Computed values

We ran hybrid DFT (HSE06) on CsTaBr6 in R-3 and found that its calculated Eg (direct) is 3.04 eV and its calculated energy gap including spin-orbit interaction is 2.69 eV.
We ran HSEsol, of the electrons alone, at long wavelengths on orthorhombic AuSi₂P₃ in Cmc2₁ and found that its optical anisotropy Δn is 0.117 and its refraction index is 3.593.